1. PtSn4-type Sn4Ir (110) surface, slab thickness = 5.6 Å: RPBE work function 4.12 eV
2. Al4NiRu (11-20) surface (R-3m), slab thickness = 8.1 Å: DFT (LDA) work function 4.69 eV